DFT results

r²SCAN+rVV10 with HSE06 band edges gives a LaCd (110)/LaCrO₃ (100) stack (remark: this method failed a lab check: a barrier's change between two metals on one substrate) an electron barrier of 1.16 eV and a hole barrier of 3.24 eV. r²SCAN with hybrid band edges predicts that amorphous Si0.7Nd0.3O1.85 on GaN (remark: a learned potential made the glass; this method failed a lab check: barrier for electrons; 4f levels left out) has an electron barrier of 3.323 eV. r²SCAN+rVV10 with HSE06 band edges predicts that P-3m1 Ta2C(01-11) on I-42d CuInSe2(103) (remark: this method failed a lab check: a barrier's change between two metals on one substrate) has an electron barrier of -0.06 eV and a hole barrier of 0.80 eV. r²SCAN+rVV10 with HSE06 band edges gives a monoclinic MoTe₂ (001)/LuTaO₄ (11-1) stack (remark: this method failed a lab check: a barrier's change between two metals on one substrate) an electron barrier of 2.66 eV and a hole barrier of 3.04 eV. r²SCAN with HSE06 band edges predicts that Nb₃Au/diamond (001) (remark: this method failed its lab check) has an electron barrier of 3.79 eV and a hole barrier of 1.50 eV. r²SCAN with HSE06 band edges predicts that HfGa₃/AlN (0001) (remark: this method failed its lab check) has an electron barrier of 2.46 eV and a hole barrier of 3.14 eV. r²SCAN+rVV10 with HSE06 band edges predicts that an Au (111) coating on bixbyite-type Sc₂O₃ (110) has an electron barrier of 3.22 eV. r²SCAN+rVV10 with HSE06 band edges predicts that an Ir (110)/trigonal La₂O₃ (0001) stack (remark: this method failed a lab check: a barrier's change between two metals on one substrate) has an electron barrier of 2.71 eV and a hole barrier of 2.57 eV.